{"compound": "Li₂Hg₂GeTe₅", "space_group": "C2", "method": "DD-r2SCANH with spin-orbit coupling", "offset of the lowest direct gap above the band gap computed with DD-r²SCANH [eV]": 0.00}
{"compound": "chalcopyrite AgGaS₂", "space_group": "I4̄2d", "method": "r2SCAN+rVV10", "magnetic moment per atom [μ_B/atom]": 0.00}